Computed values

HSE06 run on Pb2Bi2Se5 (P-3m1), Cu substituting for Pb, 1 in 8 finished: calculated E_gap (HOMO-LUMO) = 0.000 eV
rMS-RPBEl run on Sr6PdNi (#163), neutral antisite nickel on the palladium sublattice (Ni_{Pd}), supercell of 32 atoms finished: calculated E_gap (HOMO-LUMO) = 0.000 eV
evGW@r²SCAN run on ZnIn2MnO6 (#146), lead substituting for indium (Pb_{In}) (site 1 of 2), 1 in every 8 substituted finished: calculated E_gap (HOMO-LUMO) = 1.541 eV
HSE06 run on MgTl2ZnF6 (#225), copper substituting for zinc (Cu_{Zn}), 1 in every 4 substituted finished: calculated E_gap (HOMO-LUMO) = 2.907 eV, net spin magnetization integrated over the cell = 1 μB, maximum site-projected spin moment = 0.879 μB
DD-r²SCANH run on CaB2GeO6 (#148), indium substituting for germanium (In_{Ge}), 1 in every 4 substituted finished: calculated E_gap (HOMO-LUMO) = 0.000 eV, net spin magnetization integrated over the cell = 1 μB, maximum site-projected spin moment = 0.091 μB
HSE06 run on ferrous pyrophosphate (#14), neutral copper interstitial (Cu_{i}), supercell of 44 atoms finished: calculated E_gap (HOMO-LUMO) = 1.645 eV, net spin magnetization integrated over the cell = 31 μB, maximum site-projected spin moment = 3.597 μB
r²SCAN+D3(BJ) run on Ga2Al3P2Sb3 (#160), neutral vacant phosphorus site (Va_{P}) (site 2 of 2), supercell of 40 atoms (remark: doubtful: the moment doesn't fit the electron count, so bands are partly filled on this k-mesh) finished: calculated E_gap (HOMO-LUMO) = 0.000 eV
LDA run on Ge8SSe2Te5 (#1), neutral vacant selenium site (Va_{Se}) (site 2 of 2), supercell of 48 atoms finished: calculated E_gap (HOMO-LUMO) = 0.000 eV
DD-r²SCANH run on SiCl2 (Pnma), neutral Si-on-Cl antisite (site 1 of 2), 24-atom cell finished: calculated E_gap (HOMO-LUMO) = 2.208 eV, net spin magnetization integrated over the cell = 1 μB, maximum site-projected spin moment = 0.277 μB
r²SCAN run on akimotoite (MgSiO3) (R-3), W substituting for Mg, 1 in 14 (remark: doubtful: the run may have ended in a false, metastable or unconverged electronic or spin state) finished: calculated E_gap (HOMO-LUMO) = 0.000 eV
RS-DDH run on InYAl2N4 (#156), titanium substituting for aluminum (Ti_{Al}) (site 1 of 2), at a (0001) biaxial strain of +3% (ordered structure's axes), site fraction 1/8 finished: calculated E_gap (HOMO-LUMO) = 0.000 eV
LDA run on ordered Cd0.75Hg0.25Te (#38), gallium substituting for mercury (Ga_{Hg}), 1 in every 4 substituted finished: calculated E_gap (HOMO-LUMO) = 0.000 eV